r2SCAN run on Mg2InN in No. 63 finished: interband ε2 at 3 eV = 24, interband ε2 at 5 eV = 2.8
r2SCAN run on BaPd5Ge3 in No. 63 finished: calculated Eg = 0.0 eV
r²SCAN+U shifted to the HSE06 gap run on SrHgNiF6 in No. 163 finished: photon energy hν at the 1 per micron onset of direct absorption = 4.72 eV, calculated E_onset − Eg = 0.57 eV, photon energy hν at the 10 per micron onset of direct absorption = 6.28 eV, optical absorption coefficient for vertical transitions at a wavelength of 589 nm = 0.00 per μm, ideal solar conversion efficiency of a 0.5 micron thick PV cell without phonon-assisted absorption = 0.0 %
r²SCAN+rVV10 run on Ba2NiIr in No. 160 finished: ε1 at 633 nm = 1.5, imaginary part of the relative permittivity at 633 nm = 14
r2SCAN run on Sr2CuZn4Si3 in No. 115 finished: mean Bader charge on strontium atoms = 1.36 e, mean Bader charge on copper atoms = -0.28 e, mean Bader charge on zinc atoms = -0.04 e, mean Bader charge on silicon atoms = -0.75 e
r2SCAN run on BaScOsO6 in No. 149 finished: bare intraband plasma frequency ħω_p = 0.55 eV, lowest unscreened intraband plasma energy over electric-field directions = 0.50 eV, energy of the lowest plasmon mode = 4.08 eV, spectral width of the transmission window above the plasmon = 0.32 eV, solar absorptance αs (opaque) = 80 %, visible light transmission (VLT) through a 10 nm film = 76 %
r²SCAN+rVV10 run on Cs3MgSn2Cl9 in No. 164 finished: 5p orbital population per Cs atom (occupied states) = 6.0, occupied Cs 5p band centre relative to the VBM = -7.78 eV, 5s orbital population per Sn atom (occupied states) = 1.9, occupied Sn 5s band centre relative to the VBM = -4.80 eV, 5p orbital population per Sn atom (occupied states) = 1.4, 3p orbital population per Cl atom (occupied states) = 5.6
r²SCAN+U run on Cu3ZnCo4O12 in Im-3 finished: magnitude of the Zn quadrupole coupling constant = 0.596 MHz, highest-frequency Zn NQR line = 0.179 MHz, principal EFG component Vzz at the Co site = -1.05 ×10²¹ V/m², asymmetry parameter of the electric field gradient at Co = 0.49, magnitude of the Co quadrupole coupling constant = 10.7 MHz, highest-frequency Co NQR line = 2.24 MHz
HSE06 run on RbKPuBr6 in No. 163 finished: calculated smallest direct gap = 2.20 eV
r2SCAN run on Ba3Ag2Ga4 in C2/m finished: 5d-projected local density of states at the Fermi level per eV per barium atom = 0.54, 4d-projected local density of states at the Fermi level per eV per silver atom = 0.058, 4s-projected local density of states at the Fermi level per eV per gallium atom = 0.033, 4p-projected local density of states at the Fermi level per eV per gallium atom = 0.66
r2SCAN run on RaHfTeO6 in No. 163 finished: 5d orbital population per Hf atom (occupied states) = 1.7, occupied Hf 5d band centre relative to the VBM = -2.74 eV, 5s orbital population per Te atom (occupied states) = 0.7, occupied Te 5s band centre relative to the VBM = -8.71 eV, 5p orbital population per Te atom (occupied states) = 1.2, occupied Te 5p band centre relative to the VBM = -4.80 eV
r²SCAN+rVV10 run on CsCl-type lead selenide finished: volume-specific absorption cross-section σ_abs/V of a small sphere in H₂O (400–700 nm) = 6.6 μm²/μm³, volume-specific absorption cross-section σ_abs/V of a small sphere in H₂O (700–1350 nm) = 2.0 μm²/μm³
r2SCAN run on CaC2O4 in Pmna finished: shear modulus G = 12.4 GPa, Young's modulus E = 34.5 GPa, Poisson's ratio ν = 0.39, theoretical density = 1.95 g cm⁻³, K = 51.2 GPa, A^U = 33
r2SCAN run on YZr2Ir2In3 in No. 38 finished: ε1 at 633 nm = 0.70, imaginary part of the relative permittivity at 633 nm = 22
r²SCAN+rVV10 run on CsRbGeOS2 in No. 12 finished: average QTAIM atomic volume of Cs = 38.2 Å3, average QTAIM atomic volume of Rb = 30.4 Å3, average QTAIM atomic volume of Ge = 11.4 Å3, average QTAIM atomic volume of O = 19.1 Å3, average QTAIM atomic volume of S = 37.8 Å3
HSE06 run on Ba2RhRuO6 in C2/m finished: calculated smallest direct gap = 1.55 eV
r2SCAN run on CaZn2Ga in Amm2 finished: lightness (L*) = 82, redness (a*) = 2, color parameter b* = -1, chroma (C*ab) = 2
GW (G0W0@r²SCAN) run on ZnSc2O4 in Fd-3m finished: calculated smallest direct gap = 5.58 eV, renormalisation factor Z at the valence-band maximum = 0.77, quasiparticle residue at the bottom of the conduction band = 0.82, calculated electronic band gap Eg with SOC included = 5.57 eV, calculated SOC-corrected minimum direct gap = 5.57 eV
r²SCAN+U run on Mg30CrVO32 in No. 123 finished: magnitude of the V quadrupole coupling constant = 0.412 MHz, highest-frequency V NQR line = 0.088 MHz
r2SCAN run on La2Pt4Zn3Al in No. 115 finished: shear modulus G = 26.9 GPa, Young's modulus E = 75.0 GPa, Poisson's ratio ν = 0.40, theoretical density = 11.1 g cm⁻³, K = 121 GPa, A^U = 0.30
r2SCAN run on CuAu-ordered GaAlN2 in P-4m2 finished: effective mass of electrons = 0.27 m_e
r2SCAN run on Y5Pt2Bi in I4/mcm finished: interband ε2 at 0.5 eV = 65, interband ε2 at 0.75 eV = 40, interband ε2 at 1 eV = 31, interband ε2 at 1.25 eV = 24, interband ε2 at 1.5 eV = 22, interband ε2 at 2 eV = 12
r2SCAN run on Ni4FeS4 in No. 121 finished: bulk resistivity times mean free path along the axis where the product is largest = 21.2 ×10⁻¹⁶ Ω m², degree of transport spin polarisation = 94 %
r2SCAN run on Hf2ZrZn in No. 10 finished: average QTAIM atomic volume of Hf = 21.8 Å3, average QTAIM atomic volume of Zr = 17.9 Å3, average QTAIM atomic volume of Zn = 20.2 Å3
r2SCAN run on Dy2RuB6 in No. 55 finished: ε1 at 633 nm = 14, imaginary part of the relative permittivity at 633 nm = 17
r2SCAN run on AcAgS2 in No. 14 finished: occupied S 3p band centre relative to the VBM = -2.17 eV
r²SCAN+rVV10 run on AgPbUS4 in Imma finished: enthalpy of formation = -0.9 eV per atom
r2SCAN run on Au8Ga3 in No. 65 finished: enthalpy of formation = -0.1 eV per atom
r2SCAN run on Mn2Co4Sn2C in I4/mmm finished: average QTAIM atomic volume of Mn = 10.9 Å3, average QTAIM atomic volume of Co = 12.0 Å3, average QTAIM atomic volume of Sn = 17.1 Å3, average QTAIM atomic volume of C = 8.9 Å3
r2SCAN run on Mg2Ga3Al2 in No. 2 finished: Ga–Al nearest-neighbor distance = 2.73 Å, Mg–Ga nearest-neighbor distance = 2.89 Å
r2SCAN run on Zr4Co2Zn5 in No. 10 finished: enthalpy of formation = -0.2 eV per atom
r2SCAN run on Rh12GaB6 in Im-3 finished: average QTAIM atomic volume of Rh = 14.2 Å3, average QTAIM atomic volume of Ga = 11.5 Å3, average QTAIM atomic volume of B = 6.0 Å3